We ran r²SCAN+rVV10 on a-Ge–Sb–Se (38 at.% Ge, 23 at.% Sb and 39 at.% Se) (remark: a learned potential made the glass; this method failed its lab check; its conductivities tend to be low) and found that its AF thermal conductivity at 600 K is 0.179 W/mK.
When a-AlTiOx (Al:Ti = 78:22) is calculated with r²SCAN+rVV10 (remark: a learned potential made the glass; this method failed its lab check; its conductivities tend to be low), the AF thermal conductivity at 600 K is 1.75 W/mK.